When copper incorporated on the silver sublattice in LiAgTa2O6 (space group R3) (1 in 4) is calculated with PET-MAD-S 1.6 (machine-learned potential), the ΔE_sub is -0.03 eV.

When Cs5RbO2Br2 (space group I4/mmm) is calculated with DFT-PBE (remark: doubtful: the cell and its end members may not have kept one structure), the mixing enthalpy with respect to Pm-3m Rb3OBr and Pm-3m Cs3OBr is 0.829 meV atom⁻¹.

When the (110) surface of chalcopyrite copper aluminium disulphide (5.6 Å film) is calculated with DFT (LDA), the VBM depth below vacuum is 5.80 eV.

When the (111) surface of fluorite-type AuGa2 (7.2 Å film) is calculated with PBE+D3(BJ), the theoretical energy band gap is 0.00 eV. In experiments on bulk AuGa2 (CaF2 type, Fm-3m), the band gap is 0 eV (a metal, no gap).